Within DFT-HSE06, Ca on Al's site next to O on N's site in wurtzite AlN [P63mc] (charge +1, spin 1/2, about C1 symmetry, nucleus: Al with 4 N at 1.86 to 1.94 Å, 1.94 Å from the atom with the most spin) (remark: the isotropic part lacks core polarization) is found to have a principal ²⁷Al hyperfine value (smallest in size) of -19.7 MHz, a principal ²⁷Al hyperfine value (middle in size) of -22.4 MHz and a principal ²⁷Al hyperfine value (largest in size) of -23.3 MHz.